Calculated properties

Formula  Space group  Functional  Result
rhombohedral gadolinium chromium fluoride GdCrF$_6$  R$\bar{3}$  r2SCAN+U  μ$_{0M}$ 0.38 T
CaEu(CN<sub>2</sub>)Cl<sub>2</sub>  Cm, No. 8  r²SCAN  μ$_{0M}$ 0.60 T
tetragonal europium bromide EuBr$_2$  P4/n  r2SCAN+rVV10  μ$_{0M}$ 0.89 T
cubic Y$_{12}$MgFe$_6$ intermetallic  Im$\bar{3}$  r²SCAN  μ$_{0M}$ 0.20 T; spin polarization ratio at the Fermi level 6 %